1. F_O defect in amorphous InGaZnO4, O site originally coordinated by Ga (1.92 Å) and three Zn (1.94, 1.99 and 2.06 Å): HSE (remark: a learned potential made the glass; not checked against measurements; one site in one model) Fermi level, counted upwards from the conduction band minimum, at which the ion takes two electrons and parts into a neutral O vacancy and a distant ion (charge +1) 0.67 eV